{"compound": "Ge3Se2O4", "space_group": "P1", "method": "OFR2", "computed bandgap energy [eV]": 1.5}
{"compound": "Cs2K2Na4TeSe3", "space_group": "Pm", "method": "GW (G0W0 from PBEsol)", "computed bandgap energy [eV]": 3.1}
{"compound": "Sc3CoAg2", "space_group": "Cmmm", "method": "HSE12s", "computed bandgap energy [eV]": 0.0}
{"compound": "Ta5Nb4Pd", "space_group": "P4/mmm", "method": "HSE06", "computed bandgap energy [eV]": 0.0}
{"compound": "Sc2Ag2C (11-20) surface", "space_group": "R-3m", "system": "9.7 Å thick", "method": "r2SCAN", "computed bandgap energy [eV]": 0.0}
{"compound": "SrCaAg", "space_group": "I4mm", "method": "HSE06", "computed bandgap energy [eV]": 0.0}
{"compound": "HfPdSi", "space_group": "Pnma", "system": "(001) surface, 11.3 Å film", "method": "HSE06", "computed bandgap energy [eV]": 0.0}
{"compound": "Cs2TiF4Cl2 (010) surface", "space_group": "C2/m", "system": "3.4 Å thick", "method": "HISS+SOC", "computed bandgap energy [eV]": 5.6}